| compound | symmetry | method | remark | κel at 300 K from the Wiedemann–Franz relation [W/mK] | ratio of bulk to shear moduli (K/G) | longitudinal sound velocity vL [km s⁻¹] | shear sound velocity [km s⁻¹] | average elastic wave velocity vm [km s⁻¹] | Debye temperature (ΘD) [K] | minimal lattice thermal conductivity (k_min) [W/mK] |
|---|---|---|---|---|---|---|---|---|---|---|
| trigonal LaSc2S3 | P-3m1 | r²SCAN | metallic, and in good metals electrons carry most of the heat | 26 | 1.87 | 6.05 | 3.38 | 3.76 | 412 | 0.96 |
| rhombohedral Sr2Rh3Sn | R-3m | r²SCAN | metallic, and in good metals electrons carry most of the heat | 22 | 2.34 | 4.40 | 2.29 | 2.57 | 279 | 0.67 |